Simulation summary

PBEsol on HSE06 geometries gives the model's only Al atom bonded to six O in the amorphous Al2O3 in a stack of amorphous HfO₂/amorphous Al₂O₃ heterostructure (remark: atoms' shifts narrowly missed their lab check; one small model of the interface; the frozen core made Al's shifts 12% off in test molecules) an aluminum 2p core-level binding-energy shift (initial state) from the average over the amorphous Al₂O₃ interior of -0.14 eV.
HSE06-D3//r2SCAN+rVV10 predicts that iPrOH adsorbed on bare anatase TiO2(101) (coverage 0.86 per nm², intact) has an adsorption energy (negative if bound) of -1.26 eV.
LDA on r2SCAN+rVV10 geometries predicts that a free-standing θ-Al₂O₃(010) slab (C2/m) with 12 cation layers (11.8 x 2.9 x 5.6 Å reference cell for hkl, uncovered surfaces) (remark: not checked against measurements) has a specific surface energy (mean of both faces) of 2.19 J m⁻², an energy relative to the bulk α (corundum, R-3c) phase of 492.4 meV per cation, an energy of the crystal that it was cut from relative to the bulk α (corundum, R-3c) phase of 127.8 meV per cation and an absolute vacuum-level difference between the two surfaces of 0.13 eV.
ωB97M-V/SMD//B3LYP-D4 with 12 explicit outer waters gives the aqueous half-reaction [Cu(C7H5O2)(H2O)5]⁺ + e⁻ ⇌ [Cu(C7H5O2)(H2O)] + 4 H2O (ligand, in any protonation state: benzoate) (remark: the method's mean absolute error on like measurements is 0.19 V) a standard redox potential (vs. SHE) of -0.08 V.
HSE06 predicts that free-standing 2H-WSe₂ monolayer with Mn at the W site (remark: such values missed their lab check) has a donor level (0/+1) above Ev of 0.42 eV, a donor level (0/+1) below Ec of 1.65 eV, an ε(+1/0) − E_vac of -5.05 eV, an acceptor level (-1/0) above Ev of 1.37 eV, an acceptor level (-1/0) below Ec of 0.71 eV and an ε(0/-1) − E_vac of -4.11 eV.
r²SCAN predicts that an O atom (bonded to 2 In and 1 Ga; 2.82 Å from the defect) at interstitial H (charge -1; as a hydroxyl; nearest metals Zn at 2.4 Å, Zn at 2.4 Å, In at 2.6 Å, In at 2.7 Å and In at 2.9 Å) in amorphous In-Ga-Zn-O (In:Ga:Zn = 3:1:2) (remark: not checked against measurements; a learned potential made the glass; the structure isn't a minimum in HSE06; it may ionize in a larger cell; metals trap two of the electrons, and in HSE06 such forms are almost never as stable as charge +1; includes a lasting rearrangement of the glass; without the cell's charged background, about 0.2 eV higher per unit of positive charge; with the core hole its sign may differ) has an O 1s binding energy shift in the initial-state approximation, relative to the O mean in the pristine film of -0.41 eV and an initial-state chemical shift of the O 1s XPS binding energy from the same atom's defect-free value of -0.03 eV.
optB88-vdW//rev-vdW-DF2 predicts that the surface reaction C₂H₅_ads → CH₃_ads + CH₂_ads on tetragonal MoSi₂(112), Si termination (remark: the same calculation in rev-vdW-DF2 missed its lab check) has an energy barrier for the surface reaction from the adsorbed initial state of 2.56 eV.
RPBE//rev-vdW-DF2 gives the dissociation of adsorbed MoOF₄ into adsorbed MoOF₃ and F on Mo(111) (remark: it probably has a faster way to split) an energy barrier for the surface reaction from the adsorbed initial state of 0.11 eV and an ETS relative to the gas-phase reactant of -3.07 eV.